Simulation summary

r2SCAN gives Ga₅InNi₂ (Immm, orthorhombic) an average Bader charge of Ni of -0.56 e, an average Bader charge of In of 0.48 e and an average Bader charge of Ga of 0.13 e. r2SCAN predicts that Sr3Rh2O7 (I4/mmm) has an average Bader charge of Sr of 1.62 e, an average Bader charge of Rh of 1.64 e and an average Bader charge of O of -1.16 e. r²SCAN+rVV10 gives C8H22N2O7 (P21) an average Bader charge of C of 0.56 e, an average Bader charge of H of 0.31 e, an average Bader charge of O of -1.26 e and an average Bader charge of N of -1.24 e. r2SCAN predicts that AuMnSe₂ (R-3m, rhombohedral) has an average Bader charge of Mn of 1.19 e, an average Bader charge of Au of 0.05 e and an average Bader charge of Se of -0.62 e.